Simulation summary

When the reaction O-H* + Ru(EtCp)2 → O-Ru(EtCp)* + EtCpH (Ru(EtCp)2 = bis(ethylcyclopentadienyl)ruthenium) at a full inhibitor layer of acetic acid (bound by AcOH + OH* → C2H3O2* + H2O; 0.7 per nm²) on SiOCH, modeled as methylated amorphous SiO₂ with 2.8 Si-CH₃ and 1.4 OH per nm² (in-plane cell area 1.45 nm², pressure of the gas 10 Pa) is calculated with transition-state theory on optB88-vdW//r2SCAN+rVV10 (remark: not checked against measurements; one patch of a glass that a learned potential made; the slab may have a lower form; with estimated vibrations), the log10 of the net turnover frequency in s⁻¹ at 150 °C, neglecting competing reactions is -20.5, the log10 of the net turnover frequency in s⁻¹ at 250 °C, neglecting competing reactions is -15.8 and the log10 of the net turnover frequency in s⁻¹ at 350 °C, neglecting competing reactions is -12.6.